{"compound": "baddeleyite (zirconium dioxide)", "system": "magnesium–germanium defect pair (Mg(Zr)–Ge(Zr)), charge -1, spin 1/2, about C1 symmetry, nucleus: Zr with 7 O at 2.05 to 2.31 Å, 3.64 Å from the atom with the most spin", "method": "DD-PBE0 on HSE06 geometries", "remark": "this charge is never the stable one", "e²qQ/h (⁹¹Zr) [MHz]": -30.5, "net unpaired spin inside the atomic Voronoi polyhedron [electrons]": 0.000}